Calculated properties

According to DFT (r2SCAN), the (10-12) surface of GaTi4N3 in P63/mmc has a surface energy of 2.10 J/m².
At the DFT (r2SCAN) level, the (101) surface plane of orthorhombic lanthanum scandate in Pnma, No. 62 shows a surface energy of 1.42 J/m².
According to DFT (r2SCAN), the (10-1) surface plane of Lu12Y11NbO48 in P1, No. 1 (remark: may be polar) has a surface energy of 1.29 J/m².
At the r²SCAN+rVV10 level, the (11-20) surface of Sc6O in R-3 shows a surface energy of 1.46 J/m².